Q: What does DFT-r2SCAN give for polar orthorhombic (Pca21) HfO2 with La on 6.25% of the cation sites and compensating vacancies on 1.56% of the O sites (stress-free, one quasi-random Hf30La2O63 cell, lowest unconstrained path found for polarization reversal in 32 formula units) (remark: not checked against measurements)?
A: The polarization switching barrier is 49.4 meV per formula unit.